crystal	case	functional	remark	energy cost of releasing the etch product from the surface into the gas phase [eV]
CaF₂(111)	reaction CaBr* + F* → Ca vacancy + CaFBr(g) at a top Ca atom (originally bonded to 7 F), A = 1.52 nm² per surface cell	RPBE//r2SCAN+rVV10	not checked against measurements	4.45
amorphous AlOF	reaction Al(C2H5)* + 2 F* → Al vacancy + AlF2(C2H5)(g) at a top Al atom (originally bonded to 4 F and 2 O), in a rebuilt form of the surface, 1.39 nm² cell	rev-vdW-DF2//r2SCAN+rVV10	not checked against measurements; one site of one small amorphous model	4.31
amorphous HfO₂ with 6.7 F/nm²	reaction Hf(NMe2)4* → Hf vacancy + Hf(NMe2)4(g) at a top Hf atom (originally bonded to 5 F and 1 O), A = 1.19 nm² per surface cell	r2SCAN+rVV10	not checked against measurements; a state may be metastable; one patch of a glass that a learned potential made; the surface is metastable, as it has a lower form	3.78
Rh(111) + adatom	reaction RhCl2(CO)* → RhCl2(CO)(g) at the added Rh atom (originally bonded to 3 Rh), A = 1.55 nm² per surface cell	RPBE//r2SCAN+rVV10	not checked against measurements; a state may be metastable; its electronic state is in doubt; r2SCAN+rVV10's magnetism here may be an artefact	2.33
surface-fluorinated α-Al₂O₃(0001), 15.3 F nm⁻²	reaction AlBr* + 2 F* → Al vacancy + AlF2Br(g) at a top Al atom (originally bonded to 3 O and 3 F), A = 1.37 nm² per surface cell	rev-vdW-DF2//r2SCAN+rVV10	not checked against measurements	2.85
InF₃(01-12)	reaction In(OCH3)3* → In vacancy + In(OCH3)3(g) at a top In atom (originally bonded to 6 F), A = 1.17 nm² per surface cell	RPBE//r2SCAN+rVV10	not checked against measurements	2.94
fluorinated (10-10) facet of wurtzite-phase ZnO carrying 11.9 F per square nanometre	reaction Zn(OCH3)2* → Zn vacancy + Zn(OCH3)2(g) at a top Zn atom (originally bonded to 4 F and 1 O), A = 1.34 nm² per surface cell	RPBE//r2SCAN+rVV10	not checked against measurements; the surface is metastable, as it has a lower form	1.37
LiF(100)	reaction LiI* → Li vacancy + LiI(g) at a top Li atom (originally bonded to 5 F), 1.18 nm² cell	HSE06-D3(BJ)//r2SCAN+rVV10	not checked against measurements	3.52
HfF₄(100) with one added HfF₄ unit	reaction HfI* + 3 F* → HfF3I(g) at the added Hf atom (originally bonded to 6 F), A = 1.52 nm² per surface cell	r2SCAN+rVV10	not checked against measurements	2.03
α-AlF₃(01-12) carrying one AlF₃ adspecies	reaction Al(acac)2* + F* → AlF(acac)2(g) at the added Al atom (originally bonded to 5 F), A = 1.92 nm² per surface cell	RPBE//r2SCAN+rVV10	not checked against measurements; a state may be metastable	1.40
bare monoclinic HfO2(-111)	reaction Hf(tfac)4* + 4 H* (on O) → Hf vacancy holding 4 H + Hf(tfac)4(g) (tfac = trifluoroacetylacetonate) at a top Hf atom (originally bonded to 6 O), 1.31 nm² cell	RPBE//r2SCAN+rVV10	not checked against measurements; a state may be metastable; crowded by its periodic images	-0.89
ZrF₄(100) in the β phase	reaction Zr(HCOO)* + 3 F* → Zr vacancy + ZrF3(HCOO)(g) at a top Zr atom (originally bonded to 6 F), A = 1.54 nm² per surface cell	RPBE//r2SCAN+rVV10	not checked against measurements	0.79
clean CoO(100)	reaction Co(HCOO)2* + 2 H* (on O) → Co vacancy holding 2 H + Co(HCOO)2(g) at a top Co atom (originally bonded to 5 O), A = 1.42 nm² per surface cell	RPBE//r2SCAN+rVV10	not checked against measurements; a structure isn't fully relaxed; its electronic state is in doubt	1.35
CoCl₂(10-14)	reaction Co(NMe2)* + Cl* → Co vacancy + CoCl(NMe2)(g) at a top Co atom (originally bonded to 5 Cl), A = 1.49 nm² per surface cell	rev-vdW-DF2//r2SCAN+rVV10	not checked against measurements; its electronic state is in doubt	2.31
fluorinated β-Ga₂O₃(010) with 11.6×10¹⁴ F/cm²	reaction Ga(CH3COO)2* + F* → Ga vacancy + GaF(CH3COO)2(g) at a top Ga atom (originally bonded to 3 F and 2 O), A = 1.37 nm² per surface cell	rev-vdW-DF2//r2SCAN+rVV10	not checked against measurements; a state may be metastable; the surface is metastable, as it has a lower form	4.93
ZrF₄(100) in the β phase	reaction Zr(OCH3)2* + 2 F* → Zr vacancy + ZrF2(OCH3)2(g) at a top Zr atom (originally bonded to 6 F), A = 1.54 nm² per surface cell	HSE06-D3(BJ)//r2SCAN+rVV10	not checked against measurements; a state may be metastable	3.66
YF₃(010)	reaction YH2* + F* → Y vacancy + YH2F(g) at a top Y atom (originally bonded to 8 F), A = 1.66 nm² per surface cell	rev-vdW-DF2//r2SCAN+rVV10	not checked against measurements	5.82
fluorinated monoclinic ZrO2(-111), with 18.0 F per nm²	reaction Zr(THF)* + 4 F* → Zr vacancy + ZrF4(THF)(g) at a top Zr atom (originally bonded to already come out onto the surface, 6.4 Å from its site, and has 6 F), in a rebuilt form of the surface, 1.33 nm² cell	r2SCAN+rVV10	not checked against measurements; includes a rearrangement of the surface; the surface has many rebuilt forms, and lower ones may exist; the surface is metastable, as it has a lower form	3.08
LaF₃(0001)	reaction La(en)* + 3 F* → La vacancy + LaF3(en)(g) (en = ethylenediamine) at a top La atom (originally bonded to 9 F), A = 1.33 nm² per surface cell	rev-vdW-DF2//r2SCAN+rVV10	not checked against measurements	5.31
ZnF₂(110) with one added ZnF₂ unit	reaction ZnCl* + F* → ZnFCl(g) at the added Zn atom (originally bonded to 5 F), A = 1.65 nm² per surface cell	r2SCAN+rVV10	not checked against measurements	2.30
fluorinated bixbyite In2O3(111), with 3.4 F per nm²	reaction InH* + 2 F* → In vacancy + InHF2(g) at a top In atom (originally bonded to 3 O and 3 F), 1.78 nm² cell	rev-vdW-DF2//r2SCAN+rVV10	not checked against measurements; a state may be metastable	4.12
six-coordinated surface site of ScF₃(100)	reaction ScCl2* + F* → Sc vacancy + ScFCl2(g) at a top Sc atom (originally bonded to 6 F), A = 1.62 nm² per surface cell	HSE06-D3(BJ)//r2SCAN+rVV10	not checked against measurements; includes a rearrangement of the surface; the vacancy's form may be peculiar to r2SCAN+rVV10	5.09
MnCl₂(10-14)	reaction Mn(NH3)2* + 2 Cl* → Mn vacancy + MnCl2(NH3)2(g) at a top Mn atom (originally bonded to 5 Cl), A = 1.58 nm² per surface cell	rev-vdW-DF2//r2SCAN+rVV10	not checked against measurements	2.18
5-coordinated surface site of GaF₃ (01-12)	reaction Ga(PMe3)* + 3 F* → Ga vacancy + GaF3(PMe3)(g) at a top Ga atom (originally bonded to 5 F), A = 2.01 nm² per surface cell	rev-vdW-DF2//r2SCAN+rVV10	not checked against measurements	4.46
NiF2(110)	reaction NiCl* + F* → Ni vacancy + NiFCl(g) at a top Ni atom (originally bonded to 5 F), 1.20 nm² cell	RPBE//r2SCAN+rVV10	not checked against measurements; a state may be metastable	1.98
δ-ZnCl₂(100) surface	reaction Zn(acac)2* → Zn vacancy + Zn(acac)2(g) at a top Zn atom (originally bonded to 4 Cl), A = 1.82 nm² per surface cell	r2SCAN+rVV10	not checked against measurements	1.85